According to r2SCAN meta-GGA, TiV2Mo3B4 (Amm2) has a reflectivity (450 nm) of 52 %, a reflectivity (550 nm) of 55 %, a reflectivity (633 nm) of 57 % and a reflectivity (650 nm) of 57 %. According to r2SCAN meta-GGA, WAlGe (Fdd2) has a reflectivity (450 nm) of 46 %, a reflectivity (550 nm) of 46 %, a reflectivity (633 nm) of 49 % and a reflectivity (650 nm) of 49 %. At the r2SCAN meta-GGA level, Sr2Pd4SnSb3 (P-4m2) shows a reflectivity (450 nm) of 21 %, a reflectivity (550 nm) of 54 %, a reflectivity (633 nm) of 63 % and a reflectivity (650 nm) of 63 %. At the r2SCAN meta-GGA level, BaPd4CuSb2 (R-3m) shows a reflectivity (450 nm) of 42 %, a reflectivity (550 nm) of 52 %, a reflectivity (633 nm) of 52 % and a reflectivity (650 nm) of 52 %. At the r2SCAN meta-GGA level, Sr2Cu3AgGe4 (P-4m2) shows a reflectivity (450 nm) of 28 %, a reflectivity (550 nm) of 62 %, a reflectivity (633 nm) of 69 % and a reflectivity (650 nm) of 71 %. According to r2SCAN meta-GGA, W5Ir6Pt (Immm) has a reflectivity (450 nm) of 59 %, a reflectivity (550 nm) of 62 %, a reflectivity (633 nm) of 64 % and a reflectivity (650 nm) of 64 %. According to r2SCAN meta-GGA, LaMg2PtSn (I4mm) has a reflectivity (450 nm) of 54 %, a reflectivity (550 nm) of 54 %, a reflectivity (633 nm) of 62 % and a reflectivity (650 nm) of 63 %. According to r2SCAN meta-GGA, ScNiZn5 (P4/mmm) has a reflectivity (450 nm) of 51 %, a reflectivity (550 nm) of 61 %, a reflectivity (633 nm) of 60 % and a reflectivity (650 nm) of 60 %. At the r2SCAN meta-GGA level, SrPd2Ag3 (P6/mmm) shows a reflectivity (450 nm) of 41 %, a reflectivity (550 nm) of 51 %, a reflectivity (633 nm) of 55 % and a reflectivity (650 nm) of 57 %. At the r2SCAN meta-GGA level, TiNbSi (P-62m) shows a reflectivity (450 nm) of 42 %, a reflectivity (550 nm) of 61 %, a reflectivity (633 nm) of 63 % and a reflectivity (650 nm) of 63 %. According to r2SCAN meta-GGA, VNi9Al2 (P4/mmm) has a reflectivity (450 nm) of 65 %, a reflectivity (550 nm) of 68 %, a reflectivity (633 nm) of 68 % and a reflectivity (650 nm) of 69 %. At the r2SCAN meta-GGA level, BaPt2Si2 (C2/c) shows a reflectivity (450 nm) of 41 %, a reflectivity (550 nm) of 44 %, a reflectivity (633 nm) of 47 % and a reflectivity (650 nm) of 47 %.